First-principles data

Compound  Space group  Functional  Spacing between the uppermost valence band and the next one of like spin [eV]
BCuO5Pa  C2/c  r²SCAN  0.00